Computed values

C54 titanium disilicide in Fddd, (101) face; r2SCAN meta-GGA; work function Φ: 5.0 eV [experiment: TiSi2 (Fddd): work function 3.95 eV]
N1 Ti4 in C2/m, (10-1) face; r2SCAN meta-GGA; work function Φ: 4.2 eV
Ru1 Y2 in I4/mcm, (110) face; r2SCAN meta-GGA; work function Φ: 2.8 eV
V3Ru4Si in R-3m, (0001) surface; r2SCAN meta-GGA; work function Φ: 4.9 eV